First-principles data

Task: estimate the r2SCAN result for a (110)-oriented MnFe2Pt2Ni surface (No. 123) (slab thickness = 7.6 Å) (remark: not the ground state; doubtful: it includes the strain energy of another functional's geometry).
Answer: specific surface energy 1.98 J/m²

Q: What does r2SCAN+D3(BJ)-ATM give for a (10-11)-oriented MgPd3Au3 surface (No. 176) (slab thickness = 7.6 Å)?
A: The specific surface energy is 1.67 J/m².

Task: estimate the r2SCAN result for a (110)-oriented Ba2YMoO6 surface (No. 225) (slab thickness = 5.9 Å).
Answer: specific surface energy 1.29 J/m²

Q: What does LDA give for a (11-20)-oriented KCuTe surface (No. 187) (slab thickness = 19.7 Å) (remark: doubtful: it includes the strain energy of another functional's geometry)?
A: The specific surface energy is 0.46 J/m².

Q: What does PBEsol give for a (11-20)-oriented ordered Mg0.4Zn0.6S0.2Te0.8 surface (No. 160) (slab thickness = 8.6 Å)?
A: The specific surface energy is 0.34 J/m².

Q: What does CHGNet 0.3.0 (machine-learned potential) give for a (10-11)-oriented 4H-silver surface (slab thickness = 11.4 Å)?
A: The specific surface energy is 0.54 J/m².
In the lab, Ag (Fm-3m) shows a mean surface energy of 1.14 J/m² (crystal-vapour).

Task: estimate the GAM result for a (110)-oriented Nb5IrRh4 surface (No. 123) (slab thickness = 8.0 Å) (remark: doubtful: it includes the strain energy of another functional's geometry).
Answer: specific surface energy 2.77 J/m²

Task: estimate the HSEsol result for a (100)-oriented Sc3Zn7Ga2 surface (No. 12) (slab thickness = 4.2 Å) (remark: doubtful: it includes the strain energy of another functional's geometry).
Answer: specific surface energy 1.21 J/m²

Q: What does PET-OMat-S (machine-learned potential) give for a (100)-oriented CoCu8 surface (No. 139) (slab thickness = 11.3 Å)?
A: The specific surface energy is 1.72 J/m².

Task: estimate the HSE06 result for a (11-20)-oriented CaCuAs surface (No. 187) (slab thickness = 6.1 Å) (remark: doubtful: it includes the strain energy of another functional's geometry).
Answer: specific surface energy 1.03 J/m²

Q: What does optPBE-vdW give for a (010)-oriented Ti2Pd3 surface (No. 63) (slab thickness = 4.7 Å) (remark: doubtful: it includes the strain energy of another functional's geometry)?
A: The specific surface energy is 1.64 J/m².

Task: estimate the SevenNet-0 (machine-learned potential) result for a (0001)-oriented La2Pd6B surface (No. 166) (slab thickness = 10.3 Å) (remark: doubtful).
Answer: specific surface energy 0.73 J/m²

Q: What does PET-OMat-S (machine-learned potential) give for a (10-10)-oriented Sc3RhNi2Sn3 surface (No. 189) (slab thickness = 18.8 Å)?
A: The specific surface energy is 1.39 J/m².

Q: What does r2SCAN give for a (10-10)-oriented Y3CoAl3Sn2 surface (No. 189) (slab thickness = 18.6 Å)?
A: The specific surface energy is 1.05 J/m².

Task: estimate the SevenNet-l3i5 (machine-learned potential) result for the (110) surface of VNi5 (C2/m) (9.4 Å film).
Answer: specific surface energy 2.42 J/m²

Q: What does PBEsol give for a (100)-oriented Nb8Ir surface (No. 139) (slab thickness = 9.7 Å)?
A: The specific surface energy is 3.03 J/m².

Task: estimate the PBEsol result for a (110)-oriented Ti5WMn4 surface (No. 123) (slab thickness = 4.2 Å).
Answer: specific surface energy 2.60 J/m²

Task: estimate the r2SCAN result for a (11-20)-oriented PdNiIn3 surface (No. 164) (slab thickness = 8.9 Å).
Answer: specific surface energy 0.97 J/m²

Q: What does rMS-RPBEl give for a (101)-oriented MgPd5Ag4 surface (No. 123) (slab thickness = 12.3 Å) (remark: doubtful: it includes the strain energy of another functional's geometry)?
A: The specific surface energy is 1.34 J/m².

Task: estimate the HSE06 result for a (110)-oriented SrPt2In3 surface (No. 63) (slab thickness = 20.2 Å) (remark: doubtful: it includes the strain energy of another functional's geometry).
Answer: specific surface energy 0.82 J/m²

Q: What does r2SCAN give for a (100)-oriented ordered Mg0.5Cd0.5S surface (No. 33) (slab thickness = 3.5 Å)?
A: The specific surface energy is 0.42 J/m².

Task: estimate the r2SCAN result for a (100)-oriented SrAg4 surface (No. 139) (slab thickness = 4.3 Å).
Answer: specific surface energy 0.74 J/m²

Task: estimate the r2SCAN+SOC result for a (100)-oriented LaPt2Ge surface (No. 62) (slab thickness = 11.4 Å) (remark: doubtful: it includes the strain energy of another functional's geometry).
Answer: specific surface energy 1.41 J/m²

Task: estimate the HSE06 result for the (110) surface of Sc5PdNi4 (P4/mmm) (6.7 Å film) (remark: doubtful: it includes the strain energy of another functional's geometry).
Answer: specific surface energy 1.33 J/m²

Task: estimate the HSEsol result for a (100)-oriented Ti5Au2Al surface (No. 139) (slab thickness = 6.0 Å) (remark: doubtful: it includes the strain energy of another functional's geometry).
Answer: specific surface energy 1.98 J/m²

Task: estimate the SevenNet-0+D3(BJ) (machine-learned potential) result for a (10-11)-oriented BaBi2O6 surface (No. 162) (slab thickness = 14.8 Å).
Answer: specific surface energy 0.76 J/m²

Task: estimate the TM result for the (010) surface of Zr6N5O (C2/m) (14.5 Å film) (remark: doubtful: it includes the strain energy of another functional's geometry).
Answer: specific surface energy 3.30 J/m²

Task: estimate the r2SCAN result for a (100)-oriented MgPb2Sn2Se5 surface (No. 44) (slab thickness = 8.3 Å).
Answer: specific surface energy 0.28 J/m²

Q: What does HISS give for a (100)-oriented Y2RhAl4Ge2 surface (No. 139) (slab thickness = 8.3 Å) (remark: doubtful: it includes the strain energy of another functional's geometry)?
A: The specific surface energy is 1.45 J/m².

Task: estimate the HISS result for a (10-10)-oriented delafossite RhPdO2 surface (slab thickness = 4.4 Å) (remark: doubtful: it includes the strain energy of another functional's geometry).
Answer: specific surface energy 2.20 J/m²

Task: estimate the r2SCAN+rVV10 result for a (010)-oriented Pb4O2SBr2 surface (No. 12) (slab thickness = 6.1 Å).
Answer: specific surface energy 0.60 J/m²

Q: What does PBEsol give for a (100)-oriented ThCrS3 surface (No. 62) (slab thickness = 3.5 Å) (remark: not the ground state)?
A: The specific surface energy is 0.65 J/m².